crystal; method; remark; result
interstitial H in amorphous In-Zn oxide (In:Zn = 2:1); HSE06; "a learned potential made the glass; not checked against measurements; the RPA puts such levels lower in energy; some of its traps are shallow in r2SCAN, and may ionise in a larger cell"; standard deviation over samples of the +1/-1 transition level, between each charge's most stable site 0.12 eV
amorphous indium zinc oxide (In:Zn = 1:2 in atomic ratio) with interstitial hydrogen; r2SCAN; "a learned potential made the glass; not checked against measurements; the RPA puts such levels lower in energy; some of its traps are shallow in r2SCAN, and may ionise in a larger cell"; standard deviation over samples of the +1/-1 transition level, between each charge's most stable site 0.09 eV
amorphous gallium zinc oxide (Ga:Zn = 1:5 in atomic ratio) with interstitial hydrogen; HSE06 (relaxed in HSE06); "a learned potential made the glass; not checked against measurements; the RPA puts such levels lower in energy; some of its traps are shallow in r2SCAN, and may ionise in a larger cell"; standard deviation over samples of the +1/-1 transition level, between each charge's most stable site 0.12 eV
interstitial H in amorphous In-Ga-Zn oxide (In:Ga:Zn = 1:4:1); HSE06 (relaxed in HSE06); "a learned potential made the glass; not checked against measurements; the RPA puts such levels lower in energy"; inter-sample SD of the (+1/-1) defect transition level from each charge state's minimum-energy site (non-hydride configurations excluded at q = -1) 0.19 eV
hydrogen interstitial (H_i) in a-In-Ga-Zn-O with In:Ga:Zn = 5:1:6; r2SCAN; "a learned potential made the glass; not checked against measurements; the RPA puts such levels lower in energy"; inter-sample SD of the (+1/-1) defect transition level from each charge state's minimum-energy site (non-hydride configurations excluded at q = -1) 0.11 eV
hydrogen interstitial (H_i) in a-In-Ga-Zn-O with In:Ga:Zn = 2:1:1; r2SCAN; "a learned potential made the glass; not checked against measurements; the RPA puts such levels lower in energy"; inter-sample SD of the (+1/-1) defect transition level from each charge state's minimum-energy site (non-hydride configurations excluded at q = -1) 0.11 eV
interstitial H in amorphous In-Ga-Zn oxide (In:Ga:Zn = 1:3:2); HSE06 (relaxed in HSE06); "a learned potential made the glass; not checked against measurements; the RPA puts such levels lower in energy; some of its traps are shallow in r2SCAN, and may ionise in a larger cell"; standard deviation over samples of the +1/-1 transition level, between each charge's most stable site 0.19 eV
hydrogen interstitial (H_i) in a-In-Ga-Zn-O with In:Ga:Zn = 4:2:3; r2SCAN; "a learned potential made the glass; not checked against measurements; the RPA puts such levels lower in energy"; inter-sample SD of the (+1/-1) defect transition level from each charge state's minimum-energy site (non-hydride configurations excluded at q = -1) 0.17 eV
hydrogen interstitial (H_i) in a-In-Ga-Zn-O with In:Ga:Zn = 3:2:1; r2SCAN; "a learned potential made the glass; not checked against measurements; the RPA puts such levels lower in energy"; inter-sample SD of the (+1/-1) defect transition level from each charge state's minimum-energy site (non-hydride configurations excluded at q = -1) 0.14 eV